r2SCAN meta-GGA gives YbVO4 in I41/amd (at 600 K) a lattice thermal conductivity of 2.6 W/(m K), an isotopically pure lattice thermal conductivity of 2.6 W/(m K), a lattice thermal conductivity in 100 nm grains of 2.3 W/(m K), a lattice thermal diffusivity of 0.90 mm²/s, an isochoric heat capacity of 2.93 MJ/(m³ K) and a heat capacity weighted anharmonic linewidth percent of frequency of 7.4. r²SCAN + SOC predicts that AuYBaTeSe2 in Cmcm (remark: The undoped crystal's own electrons and holes change the coefficient by 10 μV/K or more up to 10¹⁸ per cm³ at 900 K, and the second set's often at heavier doping and lower temperature too. Those values hang on the gap, and on giving electrons and holes the same relaxation time. r2SCAN usually makes a gap too narrow. HSE06 gives these bands a gap of 1.43 eV) has a undoped Seebeck coefficient with scattering by density of states (600 K) of 425 μV/K and a undoped Seebeck coefficient with scattering by density of states (900 K) of 236 μV/K.